Computed values

Crystal	Space group	Functional	Remark	Longitudinal speed of sound in a polycrystal [km/s]	Transverse speed of sound in a polycrystal [km/s]	Elastic Debye temperature [K]	measured
monoclinic Y2Co2In	C2/c, monoclinic	DFT-r2SCAN	-	3.810	2.116	257.0	-
Rh3Ni	Pm-3m	PET-OMat-S (machine-learned potential)	-	5.800	3.169	443.3	-
In3Al2Ga2P2As5	Cm	N12	-	4.973	2.827	325.1	-
monoclinic InGaAl4P2Sb4	Cm, monoclinic	DFT-HSE06	-	5.040	2.882	318.2	-
triclinic Al2Ga2PAs2Sb	P1, triclinic	PET-OMat-S (machine-learned potential)	-	5.143	2.990	340.6	-
triclinic Mg4As3P5	P1, triclinic	DFT-PBEsol	-	5.345	2.668	307.4	-
rhombohedral FePt2Au	R-3m, rhombohedral	DFT-PBEsol	-	4.149	1.904	260.1	-
cubic ScZrRuIr	F-43m, cubic	PET-OMAD-S (machine-learned potential)	-	5.107	2.699	352.4	-
monoclinic RbLiH2Br2Cl2	C2, monoclinic	DFT-PBEsol	-	2.701	1.458	166.7	-
monoclinic Nb2VCr21	C2/m, monoclinic	DFT-PBEsol	-	7.309	3.851	563.9	-
trigonal Al5InAs6	P31m, trigonal	DFT-PBEsol	-	5.348	2.959	342.1	-
cubic Sr6HfO8	Fm-3m, cubic	MACE-MPA-0 (machine-learned potential)	-	5.428	3.217	407.0	-
monoclinic Sc2Zr2Se5S	Pm, monoclinic	DFT-PBEsol	-	4.317	2.665	308.5	-
monoclinic CsRbK2Pt2Te4	C2, monoclinic	HISS	-	2.562	1.290	131.6	-
cubic NaBa2RuO6	Fm-3m, cubic	SevenNet-l3i5 (machine-learned potential)	-	4.811	2.513	342.8	-
tetragonal AlGaGe4Sb2	I-4, tetragonal	PET-OMat-S (machine-learned potential)	-	4.244	2.478	271.9	-
monoclinic Co2Cu2In2BiSb	Pm, monoclinic	DFT-PBEsol	-	4.126	2.098	273.1	-
tetragonal Ti4NbW3Cu4	I4mm, tetragonal	DFT-PBEsol	-	5.213	2.639	361.2	-
MgHgZn2SeS3	Cm	DFT-PBEsol	-	4.324	2.104	250.1	-
rhombohedral Co2NiCu	R3m, rhombohedral	DFT-PBEsol	-	6.100	3.259	493.4	-
orthorhombic FeN2	Pnnm, orthorhombic	DFT-r2SCAN	doubtful: it relaxed to a cell whose proportions differ from the given one's by over 8%	8.608	5.170	850.0	-
monoclinic FrK2Ag2AuBi2	C2/m, monoclinic	DFT-PBEsol	-	2.200	1.245	129.0	-
cubic SnO2	Fd-3m, cubic	DFT (LDA)	-	5.403	3.143	422.8	SnO2 (rutile, P42/mnm): longitudinal speed of sound = 7.062 km/s (298 K, Hill average from single-crystal constants, ultrasonic pulse), transverse speed of sound = 3.84 km/s, Debye temperature = 554.8 K (298 K, from elastic constants, Hill average of measured single-crystal constants)
orthorhombic Mo3WRu10Cu2	Imm2, orthorhombic	DFT-PBEsol	-	6.464	3.519	489.9	-
CoPtCu	I4mm	DFT-PBEsol	-	4.952	2.607	374.5	-
tetragonal Sc8Fe2InGa5	I4/mmm, tetragonal	DFT-PBEsol	-	5.454	3.088	392.9	-
orthorhombic MnNi5	Cmmm, orthorhombic	DFT-PBEsol	-	6.219	3.417	515.4	-
tetragonal FeCoPt2	I4/mmm, tetragonal	DFT-PBEsol	-	5.025	2.732	383.8	-
tetragonal MgCdZnHgS4	I-4, tetragonal	DFT-PBEsol	-	4.353	2.060	243.2	-
monoclinic Pt10In5Ga	P2/m, monoclinic	DFT-PBEsol	-	3.918	1.649	218.9	-
cubic GaFe3N4	P-43m, cubic	DFT-PBEsol	-	7.520	3.386	531.1	-
Ga3AlSbAs3	Amm2	MACE-MPA-0 (machine-learned potential)	-	4.435	2.415	273.8	-